Calculated properties

- tetragonal CaAu2In2 (I4/mmm), (100) slab, 8.6 Å film: HISS calculated band gap E_g 0.00 eV
- Ir2Si (Pnma), (100) surface, 7.9 Å film: DFT (PBEsol) calculated band gap E_g 0.00 eV